PBEsol+DMFT gives As$_3$PRu$_2$ (Pm) a calculated E$_{gap}$ of 0.4 eV. rev-vdW-DF2 predicts that SSnTe (P3m1) has a calculated E$_{gap}$ of 0.0 eV. hybrid DFT (HSE06) predicts that Cs4Tl4Te4SeS (P-1) ((001) biaxial strain, ε = -2.25%) has a calculated E$_{gap}$ of 0.0 eV. DFT (PBEsol) predicts that Ca$_2$InLaS$_4$ (P2/m) ((001) plane strained biaxially by +1.2%) has a calculated E$_{gap}$ of 0.0 eV.